Simulation summary

crystal; symmetry; system; theory; remark; defect formation energy [eV]
GaIn3SeS3; Pm, no. 6; neutral V_S defect (next to 3 In), 32-atom supercell, referenced to the pure elements; DFT (LDA); doubtful: it includes the strain energy of another functional's geometry; 2.5
Ti13Si3; Pmm2; neutral Si vacancy (site 1 of 3), 32-atom cell, Si-rich; DFT (r2SCAN); -; 4.2
ZrPbSc2O6; Pmn2_1, no. 31; neutral V_Pb defect, 40-atom supercell, referenced to the pure elements; r2SCAN+SOC; -; 3.0
NbZrSe2Te2; P2/m, no. 10; neutral V_Se defect, 24-atom supercell, referenced to the pure elements; LAK; doubtful: it includes the strain energy of another functional's geometry; 1.7
CrTi3ZrC5; R3m, no. 160; neutral V_C defect (site 1 of 5), 40-atom supercell, referenced to the pure elements; PET-OMat-S (machine-learned potential); doubtful: the cells may differ in a second way, such as a distortion that only some of them made, so their differences needn't come from the stated change; 0.6
Mg8SrBa3; P3m1, no. 156; neutral V_Mg defect (site 1 of 4), 36-atom supercell, referenced to the pure elements; DFT-PBEsol; -; 1.0
TiMo3Te8; Cm; neutral Te vacancy (site 2 of 4), 24-atom cell, from the pure elements; DFT (LDA); doubtful: it includes the strain energy of another functional's geometry; 3.3
HgCdSeTe; P3m1, no. 156; neutral Te_Cd defect (next to 4 Se), 32-atom supercell, referenced to the pure elements; MACE-MPA-0 (machine-learned potential); -; 2.0